First-principles data

With rev-vdW-DF2, we obtain for Ta_W in free-standing monolayer 2H-WSe2 under 4% biaxial tensile strain (remark: a lower bound, as the guest's own compounds aren't counted; not checked against measurements) an E_form of the neutral defect, W-rich, Ta reference: bcc bulk of -0.90 eV and an E_form of the neutral defect, Se-rich, Ta reference: bcc bulk of -2.25 eV. Calculations on Mo on W's site in free-standing monolayer WS2 (2H) under 4% biaxial tension with r²SCAN+rVV10 (remark: a lower bound, as the guest's own compounds aren't counted; not checked against measurements) yield an E_form of the neutral defect, W-rich, Mo reference: bcc bulk of -0.28 eV and an E_form of the neutral defect, S-rich, Mo reference: bcc bulk of -2.67 eV. With rev-vdW-DF2, we obtain for a pair of nitrogen atoms replacing neighboring selenium atoms on opposite faces of a free-standing 2H-phase MoSe2 monolayer (remark: not checked against measurements) a neutral-state formation energy with gaseous N2 and solid selenium as the reference phases of 2.54 eV.